Calculated properties

crystal & case & functional & lowest unoccupied level of the slab (after the step, with any gaseous product gone, relative to vacuum) [eV] \\
\hline
α-cristobalite SiO$_2$(101) surface with 4.9 single silanol groups/nm² & reaction O-AlMe2* + tBuOH → O-AlMe(OtBu)* + CH4 (co-reactant's ligand exchange; following O-H* + AlMe3 → O-AlMe2* + CH4; the grafted Al is bonded to one O and one OH of the surface), simulation box cross-sectional area: 1.63 nm2 & HSE06-D3(BJ)//r2SCAN+rVV10 & -0.98 \\